{"compound": "hexagonal ordered Ga₀.₅Al₀.₅BN₂", "space_group": "No. 187", "method": "PBE+D3(BJ)", "softest optical mode frequency at q = 0 (negative if unstable) [cm-1]": -234.9}
{"compound": "monoclinic RhCu₃Al₈", "space_group": "No. 5", "method": "SevenNet-0 (machine-learned potential)", "V/N [Å³ per atom]": 15}